Calculated properties

formula & symmetry & case & theory & remark & result \\
\hline
Mg$_{3}$InN$_{3}$ & Ima2 & - & r²SCAN & - & formation energy per atom -0.66 eV atom⁻¹ \\
Be2PdBr6 & C2/m & scheme: MBD-FI, parts: chains & HSE06+MBD-FI & - & chain–chain binding energy from HSE06 with many-body dispersion (MBD-FI) 85 meV/Å \\
TmTe & I4$_{1}$md & - & r²SCAN & 4f moments left out & maximum local magnetic moment 0.26 μB; volume magnetization μ$_{0M}$ 0.00 T; modulus of the electron spin polarization P(E$_{F}$) 0.00 %; energetic preference for ferromagnetism over the lowest-lying alternative ordering -14 meV per magnetic atom \\
CuSn$_{2}$Bi$_{3}$ & P$\bar{3}$ & - & r2SCAN+rVV10 & - & volume magnetization μ$_{0M}$ 0.01 T; modulus of the electron spin polarization P(E$_{F}$) 3 %; energetic preference for ferromagnetism over the lowest-lying alternative ordering 10 meV per magnetic atom \\
Lu$_{2}$ScFe$_{2}$Si$_{3}$ & Cmcm & - & r²SCAN & - & maximum local magnetic moment 2.04 μB; volume magnetization μ$_{0M}$ 0.00 T; modulus of the electron spin polarization P(E$_{F}$) 0.00 %; energetic preference for ferromagnetism over the lowest-lying alternative ordering -98 meV per magnetic atom \\
Th3SbAs3 & P-4 & - & r2SCAN+rVV10 & - & mass density 9.43 g cm⁻³; decomposition energy ΔE$_{d}$ (compound minus competing phases) 29 meV per atom; cohesion energy 5.83 eV atom⁻¹ \\
La$_{3}$Si$_{3}$Sb & C2/m & - & r²SCAN & - & mass density 5.36 g cm⁻³; decomposition energy ΔE$_{d}$ (compound minus competing phases) 119 meV per atom; cohesion energy 4.92 eV atom⁻¹; Fermi-level density of states 0.43 per eV per atom \\
Li$_{3}$Fe$_{2}$O$_{5}$ & Cm & - & r2SCAN+U & - & maximum local magnetic moment 3.86 μB; volume magnetization μ$_{0M}$ 0.00 T; energetic preference for ferromagnetism over the lowest-lying alternative ordering -107 meV per magnetic atom \\